DFT results

Gd-doped rocksalt Ga0.75Sc0.25N with 16.7% of the cation sites substituted, cell and ions relaxed to zero stress, single Ga28Sc12Gd8N48 SQS cell / HSE06 on r²SCAN+rVV10 geometries (remark: this method missed its lab check; 4f levels left out) / calculated energy gap (counting any defect levels): 2.67 eV
amorphous TiO2 surface with OH groups at a density of 4.1 nm⁻², following the adsorption step Ru(PhEt)(Et-chd) + O-H* → O-Ru(PhEt)(Et-chd·H)*, reaction Ru(PhEt)(Et-chd·H)* + H2 → RuH(PhEt)(Et-chd·H)* + H* (with that H on an atom that held the fragment), 10 Pa gas pressure, 1.46 nm² cell / transition-state theory on rev-vdW-DF2//r²SCAN+rVV10 (remark: not checked against measurements; a by-product's leaving isn't counted; a lower path may exist; a product has no bond to the surface, and might desorb; one patch of a glass that a learned potential made; other bonds change too; the precursor's own reaction is doubtful; the product can fall back, so it assumes a further step that takes 1 s; with estimated vibrations) / log10 of the net rate per site in s⁻¹ at 150 °C, ignoring competing reactions: -10.6 / log10 of the net rate per site in s⁻¹ at 250 °C, ignoring competing reactions: -9.4 / log10 of the net rate per site in s⁻¹ at 350 °C, ignoring competing reactions: -9.5 / log10 of the net rate per site in s⁻¹ at 450 °C, ignoring competing reactions: -9.6
bare GaN(10-10), etch step PF3(g) → F (on 1 Ga) + PF2 (on 1 Ga and 1 N) (PF3 breaking its P-F bond), 0.99 nm² cell / r²SCAN+rVV10 (remark: not checked against measurements; the path starts from an adduct; the saddle covers only a later part of the step; the saddle covers only part of the step) / back-reaction barrier: 1.43 eV
amorphous phase of In-Ga-Zn-O with 4:2:3 cation stoichiometry, O atom (bonded to 1 In, 1 Ga and 1 Zn; 3.55 Å from the defect) at an O vacancy holding two H (charge +2; as one H on metal and a hydroxyl; the missing O was bonded to 1 In, 1 Ga and 2 Zn; nearest metals Ga at 1.8 Å, Zn at 2.1 Å, In at 2.5 Å, Zn at 2.9 Å and Zn at 3.5 Å) / DFT-r2SCAN (remark: not checked against measurements; a learned potential made the glass; without the cell's charged background, about 0.2 eV higher per unit of positive charge; with the core hole its sign may differ) / initial-state contribution to the O 1s binding energy shift from the average over O atoms in the defect-free film: 0.57 eV / initial-state O 1s core-level binding energy shift relative to the same atom in the defect-free structure: 0.28 eV
amorphous HfO2 surface bearing 6.7 OH groups per nm², reaction Hf(NEtMe)4 → HfC12H32N4(H)* (in which the surface's O-H bond parts, with what it took from the surface in brackets; Hf(NEtMe)4 = tetrakis(ethylmethylamido)hafnium) at a full inhibitor layer of butanethiol (bound by BuSH + OH* → C4H9S* + H2O; 3.3 per nm²), less one molecule per cell,, 10 Pa gas pressure, 1.19 nm² cell / transition-state theory on r²SCAN+rVV10 (remark: not checked against measurements; from a constrained structure, not a true saddle; one patch of a glass that a learned potential made; with estimated vibrations) / log10(ν / s⁻¹) of the reaction out of the adsorbed state at 250 °C: 9.4 / common logarithm of the forward reaction rate coefficient (per second, from the adsorbed state) at 250 °C: 8.8
Al3Y [P6_3/mmc, No. 194], Y_Al-V_Al pair / DFT-PBEsol (remark: the same calculation in r2SCAN missed its lab check on diffusion in compounds) / effective formation energy at 300 °C and exact stoichiometry: 3.13 eV
gas-phase ion-pair formation e⁻ + Nb(O)Me2 → Nb(O)Me⁺ + CH3⁻ + e⁻ / B2GP-PLYP-D3(BJ)//ωB97X-D3(BJ) (remark: not checked against measurements) / reaction threshold energy from thermochemistry at 0 K: 10.25 eV
amorphous Ga-Zn-O with Ga:Zn = 2:1, Ga atom (neighbours O at 1.87, 1.93, 1.98 and 2.02 Å; H at 1.79 Å; nearest metal Ga at 2.83 Å; 1.74 Å from the defect) at an O vacancy holding one H (charge 0; as H on metal; the missing O was bonded to 3 Ga; nearest metals Ga at 1.7 Å, Ga at 1.7 Å, Ga at 2.0 Å, Ga at 3.3 Å and Zn at 3.4 Å) / DFT-r2SCAN (remark: a learned potential made the glass; this form is never the stable one in HSE06) / s-orbital spin population in the atom's PAW sphere: 0.005 electrons / p-projected spin density integrated over the atomic PAW sphere: 0.011 electrons / l = 2 spin population in the atom's PAW augmentation sphere: 0.010 electrons